Simulation summary

1. Ca2MgH4Bi2O10 (P-1): PBEsol calculated energy gap 1.39 eV
2. TaWS4 (P-6m2): PBE+D3(BJ) cell volume per atom 18.1 Å³/atom
3. ordered Sb0.5As2.5Ga2 (I-4): PBEsol ΔE_f -0.10 eV per atom
4. SnTiWTe6 (Cm): PET-OMat-S (machine-learned potential) (remark: without LO-TO splitting) highest phonon wavenumber at q = 0 (without LO–TO splitting) 257 1/cm
5. Mg2Mn3AlTe8 (R-3m): SevenNet-0 (machine-learned potential) elastic stiffness coefficient c44 3.77 GPa, Poisson's ratio (Hill) 0.437, longitudinal acoustic velocity (polycrystalline average) 2.837 km s⁻¹, polycrystalline shear wave velocity 0.947 km s⁻¹, Debye temperature from elastic constants 103.8 K
6. niobium phosphide (I4_1md), (100) biaxial strain, ε = -0.8%: LDA strain energy 2.098 meV/atom, mean biaxial stress (tension positive) -2.699 GPa
7. TaNbC2 (P4/mmm): PBEsol ΔE_f -0.71 eV per atom
8. tetragonal zircon BiVO4 (I41/amd), +2.4% uniaxial strain along [110]: WC m_e* 1.22 mₑ
9. gallium(III) nitride: HSE06@PBE calculated energy gap 3.22 eV; vs experimental value: band gap = 3.5 eV (2H, 2 K, gap at Gamma)
10. Fe2Co3Ni3 (P4mm), biaxially strained by +4.5% in the (110) plane, cell otherwise fixed: PBEsol DOS within ~0.2 eV of E_F 0.902 states/eV per atom, spin polarisation of the electronic states near the Fermi level -64.00 %, maximum atom-resolved spin moment 2.792 μB, strain energy 60.70 meV/atom, mean biaxial stress (tension positive) 18.70 GPa
11. K2IrMoO6 (P4/mmm): PBE bulk modulus 172 GPa
12. ordered Hg0.5Zn0.5S (R3m), (0001) biaxial strain, ε = +1%: LDA strain energy 1.512 meV/atom, mean biaxial stress (tension positive) 1.110 GPa